First-principles data

tetragonal InN$_{4}$Sc$_{3}$ in I4/mmm, -2% uniaxial strain along [001] by r2SCAN meta-GGA -> computed VBM–CBM gap 1.04 eV